Computed values

Formula; Symmetry; Case; expt.; Theory; Remark; Electron effective mass [m₀]
antifluorite Be₂C; -; under uniaxial strain of -2.25% in the [111] direction; -; TPSS; -; 0.29
monoclinic PbZn₃Se₂Te₂; Cm; -; -; GLLB-SC; -; 0.21
orthorhombic CdInAlO₄; Imma; (001) biaxial strain, ε = +1.5%; -; LDA; -; 0.20
orthorhombic ordered Ba₀.₅Ca₀.₅ZrO₃; Amm2; at the lattice parameters of BaSrZr₂O₆; -; LDA; -; 0.82
monoclinic ScGaO₃; C2/m; -; -; r2SCAN; doubtful; 1.25
β-GaSe; -; pressure: 1 GPa; GaSe (hexagonal, P63/mmc) at ambient pressure: electron mass = 1.6 m_e (along c); r2SCAN+D3(BJ); -; 0.34
CdZnSSe; P3m1; -; -; TASK; -; 0.20
Sc2Ge2Se5; P-3m1; -; -; LDA; -; 0.23
monoclinic Li₂NiZrO₄; C2/m; under uniaxial strain of -0.8% in the [010] direction; -; PW91; doubtful; 2.30
trigonal ScY₃O₆; P3̄m1; -; -; PBEsol; -; 0.48
hexagonal WS₂; P6₃/mmc; -; -; PBE+D3(BJ); -; 0.50
tetragonal ordered CaSn₀.₅Ge₀.₅F₄; P4mm; -; -; r2SCAN+rVV10; -; 0.72